First-principles data

Measurements on RbCl (Fm-3m) find a band gap of 8.5 eV (rock salt, mostly low-temperature values). PBEsol gives B1 RbCl a theoretical bandgap of 4.80 eV.
PBEsol predicts that Zn2YbSb2 [P-3m1, trigonal] (lattice parameters set to YbMg2Sb2 values) (remark: 4f levels left out) has a theoretical bandgap of 0.00 eV.